* Si vacancy with added 4 H near the interface of SiO2 on 4H-SiC(11-20), 4H-SiC side, 2.3 Å from interface no. 1: HISS (remark: one site in one model; the defect moves or rebonds away from this site; its rebonding leaves an atom further out short of a bond; not checked against measurements) binding energy (positive if bound) relative to 4 free H atoms (Fermi level at the VBM of 4H-SiC) 11.88 eV, binding energy (positive if bound) relative to 4 free H atoms (Fermi level at mid-gap of 4H-SiC) 14.98 eV
* a Si vacancy with added 4 H near the interface of Si4O5N2 on Si(001), 1.0 Å into the Si from interface 1: HISS (remark: one site in one model; not checked against measurements) binding energy (positive if bound) relative to 4 free H atoms (charge 0 before and after) 12.23 eV, binding energy (positive if bound) relative to 4 free H atoms (Fermi level at the VBM of Si) 11.53 eV, binding energy (positive if bound) relative to 4 free H atoms (Fermi level at mid-gap of Si) 12.23 eV, binding energy (positive if bound) relative to 4 free H atoms (Fermi level at the CBM of Si) 12.23 eV
* Si vacancy with added 4 H near the interface of HfO2/SiO2 on Si0.75Ge0.25(001) strained to Si, 3.1 Å into Si0.75Ge0.25 from interface 1 (top (001) face of Si0.75Ge0.25, in contact with SiO2): r2SCAN (remark: one site in one model; not checked against measurements) binding energy (positive if bound) relative to 4 free H atoms (charge 0 before and after) 12.46 eV, binding energy (positive if bound) relative to 4 free H atoms (Fermi level at the VBM of Si0.75Ge0.25) 12.46 eV